Simulation summary

Formula & Space group & System & Theory & Remark & Result \\
\hline
HCHO adsorbed on Al/Cu-terminated θ-CuAl2(101) & - & - & RPBE//rev-vdW-DF2 & the same calculation in rev-vdW-DF2 missed its lab check on binding energies & harmonic free energy of adsorption at 10 Pa (200 °C) 0.40 eV; harmonic free energy of adsorption at 10 Pa (300 °C) 0.66 eV; harmonic free energy of adsorption at 10 Pa (400 °C) 0.92 eV \\
reaction Ni(Me-amd)2* → Ni(Me-amd)* + Me-amd* on Al/Ni-terminated NiAl(110) precovered with 1.8 CH3CH(CH2)CH3 per nm² & - & 1.64 nm² cell, Me-amd: N,N'-dimethylacetamidinate & harmonic transition-state theory on rev-vdW-DF2 & this method missed its lab check on clean surfaces' barriers; may be too fast, as any rise to the separated fragments isn't counted & log10 of the forward rate constant in s⁻¹ (200 °C) 5.9; log10 of the forward rate constant in s⁻¹ (300 °C) 7.4; log10 of the forward rate constant in s⁻¹ (400 °C) 8.4; log10 of the reaction probability per collision from the gas (300 °C, if the layer doesn't block it) 0.0 \\
reaction Co(iPr-amd)2* → Co(CH3CH(CH3)NC(CH2)NCH(CH3)CH3)(iPr-amd)* + H* on Si-terminated CoSi2(111) precovered with 4.0 I per nm² & - & 1.49 nm² cell, iPr-amd: N,N'-diisopropylacetamidinate & harmonic transition-state theory on optB88-vdW//rev-vdW-DF2 & the same calculation in rev-vdW-DF2 missed its lab check on clean surfaces' barriers; any barrier to entering the layer is left out; may be too fast, as any rise to the separated fragments isn't counted & log10 of the reaction probability per collision from the gas (300 °C, if the layer doesn't block it) -4.8 \\
the gas-phase protolysis MoHCp(CO)3 + CH3OH → MoH(CH3O)(CO)3 + CpH & - & - & ωB97X-D3(BJ) (ωB97X-V for some structures) & - & activation entropy at 298 K and 1 bar (from separated reactants, singlet path) -154.7 J/(mol K); zero-point contribution to the activation enthalpy (from separated reactants, singlet path) -11.6 kJ/mol \\
amorphous mixed oxide of indium, gallium and zinc in the atomic proportions 1:1:2 & - & O atom (bonded to 2 In and 2 Zn; 3.48 Å from the defect) at an O vacancy (charge 0; the missing O was bonded to 1 In, 1 Ga and 2 Zn; nearest metals Ga at 1.6 Å, In at 1.6 Å, Zn at 2.7 Å, Zn at 2.9 Å and Ga at 3.1 Å) & LAK on r2SCAN geometries & such values missed their lab check; a learned potential made the glass; the sign means little, as η is near 1 & quadrupole coupling C_Q of ¹⁷O 3.79 MHz \\
rutile titanium(IV) oxide & - & vacancy-magnesium pair (V$_{\mathrm{O}}$–Mg$_{\mathrm{Ti}}$), charge -1, spin 1/2, about C1 symmetry, nucleus: Mg with 5 O at 1.95 to 2.04 Å, part of the defect, 3.38 Å from the atom with the most spin & PBEsol on HSE06 geometries & the isotropic part lacks core polarization & isotropic ²⁵Mg hyperfine coupling a -0.01 MHz; axial ²⁵Mg hyperfine coupling b (A∥ = a + 2b) -0.05 MHz \\
B1 lead monosulfide & - & platinum in an interstitial position, chemical potentials referenced to the elemental phases & r2SCAN+rVV10 with HSE06 band edges & a lower state may be missing; not checked against measurements & formation energy with Fermi level in mid gap 1.22 eV; most stable charge with Fermi level in mid gap 0.00 e \\
MgO & Fm-3m & Ti on Mg's site next to a vacancy of O, in its lowest form at each charge & DD-r2SCAN & not checked against measurements & transition level above valence band (0/-1) 7.56 eV; pressure coefficient of the transition level's height above the valence band (0/-1) 22 meV/GPa; pressure coefficient of the transition level's depth below the conduction band (0/-1) 42 meV/GPa \\